DFT results

compound & symmetry & theory & result \\
\hline
Ca₃PdAs₂ & Pnma & r2SCAN & calculated minimum direct energy gap 0.44 eV \\
SrCaSn & Pnma & HSE06 & calculated minimum direct energy gap 0.67 eV; calculated band gap with SOC 0.63 eV; calculated lowest direct energy gap with spin–orbit effects 0.63 eV \\